Simulation summary

Q: What does HSE06 at r2SCAN's lattice give for La on Hf's site next to Si on Hf's site in monoclinic HfO2 (P21/c) (charge -1, C1 symmetry, local vibrational mode: the 3rd highest of 3) (remark: its lab check passed, but had no case like this; the structure may be metastable in r2SCAN; may lie within the host's longitudinal optical band)?
A: The harmonic wavenumber is 837 cm-1.

Task: estimate the RPBE-D3//r2SCAN+rVV10 result for SiH2(NEt2)2 adsorbed on Si0.5Ge0.5(100), with OH on each dimer's Si and H on its Ge, on alternate sides of the row (undissociated, 0.41 molecules/nm²) (remark: not checked against measurements; one random arrangement of the alloy).
Answer: adsorption energy (negative if bound) -0.81 eV

Task: estimate the r2SCAN on r2SCAN+rVV10 geometries result for the reaction In-O + H2 → In-H + H-O of one molecule with one In-O bond in InGaZnO4 (amorphous) (at a representative 2.26 Å In–O bond, with the attacked In coordinated by 6 O, and the leaving O by 2 Zn and 2 In at 90°, 99° and 132° to that bond) (remark: not checked against measurements; a learned potential made the glass; the search is unsure in glasses with a metal).
Answer: energy of the molecule beside the bond before it reacts (relative to the free gas and the empty glass) 0.98 eV

Task: estimate the r²SCAN result for a C-on-O substitution in hafnon (hafnium orthosilicate) (remark: this charge state isn't settled).
Answer: Bader charge of the C atom (defect charge +1) -0.88 e